First-principles data

We ran r2SCAN shifted to the HSE06 gap on TmRuF7 (P2_1/m, monoclinic) and found that its refractive index n at 5° from [100] (λ = 589 nm) is 1.59, its b-axis refractive index at 589 nm is 1.60 and its refractive index at 589 nm nearly normal to the ab plane is 1.66.
When SrMg2Br6 (P-31m, trigonal) is calculated with r2SCAN+rVV10 shifted to the HSE06 gap, the index of refraction at 589 nm for light polarized perpendicular to the c-axis is 1.84 and the RI at 589 nm (along c) is 1.83.